Computed values

When Co in P6₃/mmc, no. 194 (stretched along [10-10], otherwise unconstrained) is calculated with GGA-PBEsol (remark: past the first instability in PBEsol), the stored elastic energy at 27.5% elongation is 392.7 meV/atom and the stored elastic energy at 30% elongation is 435.8 meV/atom.